Calculated properties

With DFT (r2SCAN), we obtain for a Ga atom (bonded to 4 O; 2.62 Å from the defect) at an O vacancy (charge 0; the missing O was bonded to 2 In, 1 Ga and 1 Zn; nearest metals In at 1.7 Å, Zn at 1.9 Å, In at 2.5 Å, Ga at 2.6 Å and Zn at 3.5 Å) in In-Ga-Zn oxide (amorphous, 4:2:3 metal atomic ratio) (remark: such values missed their lab check; a learned potential made the glass; it may ionize in a larger cell; the sign means little, as η is near 1) a nuclear quadrupole coupling constant C_Q of ⁷¹Ga of 26.7 MHz and an asymmetry ηQ of the quadrupole coupling tensor of 0.95.
Calculations on a Ga atom (bonded to 4 O at 1.81 to 1.91 Å) in In-Ga-Zn oxide (amorphous, 2:1:1 metal atomic ratio) (defect-free, quenched sample 2) with DFT (r2SCAN) (remark: such values missed their lab check; a learned potential made the glass) yield a nuclear quadrupole coupling constant C_Q of ⁷¹Ga of -22.7 MHz and an asymmetry ηQ of the quadrupole coupling tensor of 0.64.
Calculations on a Ga atom (bonded to 4 O at 1.82 to 1.89 Å) in amorphous InGaZnO4 of low density (5.53 g/cm³) (defect-free, quenched sample 7) with LAK on r2SCAN geometries (remark: such values missed their lab check; a learned potential made the glass) yield a nuclear quadrupole coupling constant C_Q of ⁷¹Ga of 13.9 MHz.
With DFT (r2SCAN), we obtain for a Ga atom (with a share of the trapped electrons; neighbours O at 1.82, 1.90 and 1.92 Å; nearest metal Ga at 2.36 Å; 2.64 Å from the defect) at an O vacancy (charge 0; the missing O was bonded to 1 Ga and 3 Zn; nearest metals Zn at 2.1 Å, Zn at 2.1 Å, Zn at 2.5 Å, Ga at 2.6 Å and Ga at 3.1 Å) in amorphous In-Ga-Zn oxide (In:Ga:Zn = 1:3:6) (remark: such values missed their lab check; a learned potential made the glass; the sign means little, as η is near 1) a nuclear quadrupole coupling constant C_Q of ⁷¹Ga of -21.5 MHz and an asymmetry ηQ of the quadrupole coupling tensor of 0.98.
With LAK on r2SCAN geometries, we obtain for a Ga atom (bonded to 4 O; 3.03 Å from the defect) at interstitial H (charge -1; as H on metal; nearest metals Ga at 1.6 Å, Ga at 2.4 Å, Ga at 2.9 Å, Ga at 3.0 Å and Zn at 3.1 Å) in Ga-Zn-O in the amorphous phase (Ga:Zn at. ratio 5:1) (remark: such values missed their lab check; a learned potential made the glass; usually not the lowest form at this charge) a nuclear quadrupole coupling constant C_Q of ⁷¹Ga of 17.0 MHz.
Calculations on a Ga atom (bonded to 4 O; 3.86 Å from the defect) at an O vacancy holding one H (charge -1; as H on metal; the missing O was bonded to 3 In and 1 Ga; nearest metals In at 2.0 Å, Ga at 2.1 Å, In at 2.2 Å, In at 2.4 Å and Ga at 3.2 Å) in In-Ga-O in the amorphous phase (In:Ga at. ratio 1:1) with LAK on r2SCAN geometries (remark: such values missed their lab check; a learned potential made the glass; it may ionize in a larger cell; metals trap two of the electrons, and in HSE06 such forms are almost never as stable as charge +1) yield a nuclear quadrupole coupling constant C_Q of ⁷¹Ga of 6.0 MHz.
With HSE06 on r2SCAN geometries, we obtain for a Ga atom (with a share of the trapped electrons; neighbours O at 1.85, 1.88 and 2.08 Å; nearest metal In at 2.65 Å; 3.49 Å from the defect) at interstitial H (charge -1; as a hydroxyl; nearest metals Ga at 2.4 Å, In at 2.4 Å, Ga at 2.6 Å, Ga at 2.7 Å and Ga at 3.3 Å) in In-Ga-Zn oxide (amorphous, 1:4:1 metal atomic ratio) (remark: such values missed their lab check; a learned potential made the glass; metals trap two of the electrons, and in HSE06 such forms are almost never as stable as charge +1; includes a lasting rearrangement of the glass) a nuclear quadrupole coupling constant C_Q of ⁷¹Ga of -32.0 MHz and an asymmetry ηQ of the quadrupole coupling tensor of 0.82.
With LAK on r2SCAN geometries, we obtain for a Ga atom (bonded to 4 O; 3.11 Å from the defect) at interstitial H (charge -1; as H on metal; nearest metals Ga at 1.6 Å, Ga at 2.6 Å, Ga at 3.1 Å, Ga at 3.2 Å and Ga at 3.3 Å) in In-Ga-O in the amorphous phase (In:Ga at. ratio 1:5) (remark: such values missed their lab check; a learned potential made the glass; usually not the lowest form at this charge) a nuclear quadrupole coupling constant C_Q of ⁷¹Ga of -10.1 MHz.
Calculations on a Ga atom (bonded to 4 O; 3.74 Å from the defect) at an O vacancy (charge 0; the missing O was bonded to 2 In, 1 Ga and 1 Zn; nearest metals In at 1.4 Å, Ga at 1.6 Å, In at 2.5 Å, Zn at 2.6 Å and Ga at 3.7 Å) in In-Ga-Zn oxide (amorphous, 1:3:2 metal atomic ratio) with HSE06 on r2SCAN geometries (remark: such values missed their lab check; a learned potential made the glass) yield a nuclear quadrupole coupling constant C_Q of ⁷¹Ga of -21.1 MHz.
With HSE06 on r2SCAN geometries, we obtain for a Ga atom (bonded to 4 O; 3.25 Å from the defect) at interstitial H (charge -1; as a hydroxyl; nearest metals Zn at 2.3 Å, Zn at 2.5 Å, In at 2.5 Å, In at 2.8 Å and Ga at 3.0 Å) in In-Ga-Zn oxide (amorphous, 3:1:1 metal atomic ratio) (remark: such values missed their lab check; a learned potential made the glass; metals trap two of the electrons, and in HSE06 such forms are almost never as stable as charge +1; includes a lasting rearrangement of the glass) a nuclear quadrupole coupling constant C_Q of ⁷¹Ga of 18.2 MHz.
With HSE06 on r2SCAN geometries, we obtain for a Ga atom (bonded to 6 O; 3.69 Å from the defect) at interstitial H (charge +1; as a hydroxyl; nearest metals Ga at 2.5 Å, Ga at 2.6 Å, Ga at 2.6 Å, In at 2.8 Å and In at 2.9 Å) in In-Ga-O in the amorphous phase (In:Ga at. ratio 2:1) (remark: such values missed their lab check; a learned potential made the glass) a nuclear quadrupole coupling constant C_Q of ⁷¹Ga of 24.5 MHz.
With HSE06 on r2SCAN geometries, we obtain for a Ga atom (bonded to 5 O; to 4 O without the defect; 3.93 Å from the defect) at an O vacancy holding one H (charge -1; as H on metal; the missing O was bonded to 3 Ga; nearest metals Ga at 1.6 Å, Ga at 1.6 Å, Ga at 2.1 Å, Ga at 3.3 Å and Ga at 3.4 Å) in amorphous Ga2O3 (remark: such values missed their lab check; a learned potential made the glass; metals trap two of the electrons, and in HSE06 such forms are almost never as stable as charge +1) a nuclear quadrupole coupling constant C_Q of ⁷¹Ga of -14.1 MHz.
Calculations on a Ga atom (bonded to 4 O; 3.60 Å from the defect) at an O vacancy holding two H (charge 0; as two H on metals; the missing O was bonded to 2 In, 1 Ga and 1 Zn; nearest metals Ga at 2.2 Å, Zn at 2.2 Å, In at 2.2 Å, In at 2.3 Å and In at 3.6 Å) in In-Ga-Zn oxide (amorphous, 10:1:1 metal atomic ratio) with LAK on r2SCAN geometries (remark: such values missed their lab check; a learned potential made the glass) yield a nuclear quadrupole coupling constant C_Q of ⁷¹Ga of -15.1 MHz.
With r2SCAN with semicore states, we obtain for a Ga atom (bonded to 4 O at 1.81 to 1.88 Å) in In-Ga-Zn oxide (amorphous, 2:1:2 metal atomic ratio) (defect-free, quenched sample 2) (remark: such values missed their lab check; a learned potential made the glass) a nuclear quadrupole coupling constant C_Q of ⁷¹Ga of -12.8 MHz.
Calculations on a Ga atom (bonded to 5 O; 3.73 Å from the defect) at an O vacancy (charge 0; the missing O was bonded to 2 Ga and 1 Zn; nearest metals Ga at 1.5 Å, Ga at 1.6 Å, Zn at 2.0 Å, Zn at 2.7 Å and Zn at 3.6 Å) in Ga-Zn-O in the amorphous phase (Ga:Zn at. ratio 1:2) with LAK on r2SCAN geometries (remark: such values missed their lab check; a learned potential made the glass; the sign means little, as η is near 1) yield a nuclear quadrupole coupling constant C_Q of ⁷¹Ga of 31.0 MHz.